Calculated properties

When MnGa2S4 (I-4) is calculated with r²SCAN, the total magnetic moment per atom is 0.00 μ_B/atom. We ran r²SCAN on Eu2H2ICl (P4mm) and found that its total magnetic moment per atom is 2.33 μ_B/atom. We ran r²SCAN on Ir6PtB3 (R3m) and found that its total magnetic moment per atom is 0.00 μ_B/atom. We ran r²SCAN on PbTi3O7 (P21/m) and found that its total magnetic moment per atom is 0.00 μ_B/atom.